Simulation summary

2H-AlN, Hf–Y defect pair (HfAl–YAl), charge -1, spin 1, about Cs symmetry, nucleus: Al with 4 N at 1.88 to 1.90 Å, 5.44 Å from the atom with the most spin, mean of 2 alike
functional: PBEsol on HSE06 geometries
²⁷Al quadrupolar coupling constant: 1.85 MHz
spin density integrated over the atom's Voronoi cell: 0.005 electrons

sapphire (Al<sub>2</sub>O<sub>3</sub>), substitutional Ta impurity at the Al site (TaAl), charge -1, spin 3/2, about C3 symmetry, nucleus: Al with 6 O at 1.81 to 1.98 Å, 3.55 Å from the atom with the most spin, mean of 3 alike
functional: DFT-HSE06
²⁷Al quadrupolar coupling constant: -4.42 MHz
EFG asymmetry parameter η: 0.57
spin density integrated over the atom's Voronoi cell: 0.005 electrons
s contribution to the site's PAW-sphere spin magnetisation: 0.002 electrons
net p-electron spin within the atom's projector augmented-wave sphere: 0.002 electrons
N<sub>d</sub>↑ − N<sub>d</sub>↓ in the atom's PAW sphere: 0.001 electrons

bixbyite In2O3 (Ia-3), Al on In's site next to Mo on In's site, charge +1, spin 1, on the In site with 6 O at a mean 2.18 Å and the In site with 6 O at a mean 2.19 Å, about C1 symmetry, nucleus: Al with 6 O at 1.94 to 2.15 Å, part of the defect, 3.3 Å from the atom with the most spin
functional: DFT-HSE06
²⁷Al quadrupolar coupling constant: 4.93 MHz
EFG asymmetry parameter η: 0.39
spin density integrated over the atom's Voronoi cell: 0.006 electrons
s contribution to the site's PAW-sphere spin magnetisation: 0.003 electrons
net p-electron spin within the atom's projector augmented-wave sphere: 0.002 electrons